{"compound": "dissociation of adsorbed Hf(NH)F4 into adsorbed Hf(NH)F3 and F on the Hf/N-terminated HfN(100) surface", "method": "rev-vdW-DF2", "Hf-F distance in the transition state (breaking bond) [Å]": 3.73, "magnitude of the transition state's imaginary frequency (rigid slab) [cm-1]": 79, "net Bader charge on the adsorbate in the transition state [e]": -1.69, "zero-point correction to the forward barrier [eV]": -0.02}